clean amorphous Al2O3 surface, etch step COF2(g) → COF (on 1 Al and 1 O) + F (on 1 Al), with the surface's O-Al parted (COF2 breaking its C-F bond), 1.11 nm² cell by HSE06-D3(BJ)//r2SCAN+rVV10 (remark: not checked against measurements; one patch of a glass that a learned potential made) => product energy relative to the separated reactants -1.73 eV
otherwise clean GaN(10-10), with one Si atom in the nearest like top site that isn't bonded to the site, reaction NH3(g) + CH3* → NH2* + CH4(g) (exchange with a surface group; the molecule's H atom bonds to the surface group's C atom, and the rest of the molecule stays on the surface) at a surface Ga atom, a neighbouring N bears H, 1.32 nm² cell by transition-state theory on RPBE//r2SCAN+rVV10 (remark: not checked against measurements; a barrierless path may exist; its electronic state is in doubt) => log10 r (r in s⁻¹ per free site), from the gas phase at 1 Torr and 1100 °C 2.3, log10 of the rate coefficient in s⁻¹ for crossing the barrier out of the adsorbed state at 700 °C 8.2, log10 of the rate coefficient in s⁻¹ for crossing the barrier out of the adsorbed state at 900 °C 9.1, log10 of the rate coefficient in s⁻¹ for crossing the barrier out of the adsorbed state at 1100 °C 9.7
SiO2 glass of ordinary density modelled by the bond-switching method, one NO molecule by r2SCAN+rVV10 (remark: not checked against measurements; the glass is a bond-switching model; the search can miss sites where the gas takes an electron or reacts) => insertion energy at the most favorable site (from the gas phase, negative when bound, median across 5 cells) -0.36 eV, solution energy E_sol including ZPE at the lowest-energy site (vs. the free gas, negative = bound, median of 5 cells) -0.33 eV
amorphous Ga-Zn oxide (Ga:Zn = 5:1), O atom (bonded to 3 Ga; 2.97 Å from the defect) at an O vacancy (charge 0; the missing O was bonded to 2 Ga and 1 Zn; nearest metals Ga at 1.4 Å, Ga at 1.6 Å, Zn at 2.3 Å, Ga at 2.8 Å and Ga at 3.2 Å) by r²SCAN (remark: not checked against measurements; a learned potential made the glass; with the core hole its sign may differ) => initial-state oxygen 1s core-electron binding energy minus its mean value in the film without defects -0.02 eV, initial-state ΔBE(O 1s) vs. the same atom without the defect 0.06 eV
hydroxylated m-HfO2(-111) with terminal and bridging OH coverages of 2.3 and 2.3 nm⁻², surface O atom (bonded to 2 Hf, and to Ta of the adsorbate; 0.6 Å below the adsorbate-free surface's top heavy atom) beside the adsorbed product of the step O-Ta(NMe2)4* + H2O → O-Ta(NMe2)3(OH)* + HNMe2 (earlier: Ta(NMe2)5 binds at O-H and loses NMe2 as HNMe2), coverage 0.76 per nm² by PBEsol ΔSCF on r2SCAN+rVV10 geometries (remark: its lab check passed, but had no case like this; the product may have lower forms) => O 1s BE (vs. E_vac of the adsorbate-free surface, one-point calibration to experiment) 535.27 eV, ΔBE(O 1s) vs. the substrate peak -0.08 eV
NH2/H-terminated GaN(10-10) (one NH2 on each surface Ga, one H on each surface N), loss peak (mostly the N-H stretch of weakly hydrogen-bonded NH bonded to three Ga) in the infrared difference spectrum (after less before, reacting groups only, field normal to the surface, 20 cm-1 line width) of the step N-H* + SiMe3(NMe2) → N-SiMe3* + HNMe2, 1.0 nm² cell by r2SCAN+rVV10 (remark: not checked against measurements; the product may have lower forms) => integrated IR intensity of a single line as high as the loss peak, per cell 9.6 km/mol
the reaction Ta(NH2)Br5* → Ta(HBr)(NH)Br4* on N-terminated ε-TaN(10-11) by harmonic transition-state theory on r2SCAN+rVV10//rev-vdW-DF2 (remark: the same calculation in rev-vdW-DF2 missed its lab check on barriers; only an estimate, as no saddle converged) => log₁₀ of the forward rate constant k_f (s⁻¹) at 200 °C -1.3, log₁₀ of the forward rate constant k_f (s⁻¹) at 300 °C 1.3, log₁₀ of the forward rate constant k_f (s⁻¹) at 400 °C 3.2
glassy Ga2O3, O atom (bonded to 3 Ga; 3.89 Å from the defect) at interstitial H (charge -1; as a hydroxyl; nearest metals Ga at 2.3 Å, Ga at 2.3 Å, Ga at 2.4 Å, Ga at 2.5 Å and Ga at 2.9 Å) by r²SCAN (remark: not checked against measurements; a learned potential made the glass; metals trap two of the electrons; includes a lasting rearrangement of the glass; without the cell's charged background, about 0.2 eV higher per unit of positive charge; with the core hole its sign may differ) => initial-state oxygen 1s core-electron binding energy minus its mean value in the film without defects 0.56 eV, initial-state ΔBE(O 1s) vs. the same atom without the defect 0.07 eV
CaMgSi2O6 with an amorphous structure, one H2O molecule, at one cell's lowest site, centred 2.38 Å from the nearest atom of the undisturbed glass, closest contact H to O 1.68 Å, at rest by r2SCAN+rVV10 (remark: a learned potential made the glass; bonds of the glass change; for the intact gas, which may also react with the glass) => ω_harm of the guest (highest mode, fixed host) 3640 cm^-1, 2nd highest harmonic frequency from the guest-only partial Hessian 3140 cm^-1, harmonic vibrational frequency of the guest's 3rd highest mode with the glass atoms frozen 1590 cm^-1, 4th highest harmonic vibrational wavenumber of the guest in the rigid glass 830 cm^-1, 5th highest harmonic vibrational wavenumber of the guest in the rigid glass 670 cm^-1, 6th highest harmonic vibrational wavenumber of the guest in the rigid glass 520 cm^-1
RhSi (rhodium monosilicide) in Pnma, #62, V_Si–S complex by r2SCAN+rVV10 on rescaled r2SCAN geometries (remark: not checked against measurements) => log₁₀(N_vac/N_host) for a trapped S fraction of 0.5 at T = 100 °C -76.0, log₁₀(N_vac/N_host) for a trapped S fraction of 0.5 at T = 400 °C -42.5, log₁₀(N_vac/N_host) for a trapped S fraction of 0.5 at T = 800 °C -27.0
Al(CH3CH(CH2)CH3)3Cl adsorbed on Al/Cu-terminated η2-CuAl(001) (axes b < c < a) by r2SCAN+rVV10//rev-vdW-DF2 (remark: the same calculation in rev-vdW-DF2 missed its lab check) => reaction energy to form it from solid aluminum and gaseous CH4, HCl and H2 5.31 eV
amorphous 10:1:1 indium-gallium-zinc oxide, O atom (bonded to 4 In; 3.82 Å from the defect) at an O vacancy (charge 0; the missing O was bonded to 4 In; nearest metals In at 1.8 Å, In at 2.0 Å, In at 2.4 Å, In at 2.7 Å and In at 3.9 Å) by r²SCAN (remark: not checked against measurements; a learned potential made the glass; with the core hole its sign may differ) => initial-state oxygen 1s core-electron binding energy minus its mean value in the film without defects 0.13 eV, initial-state ΔBE(O 1s) vs. the same atom without the defect -0.21 eV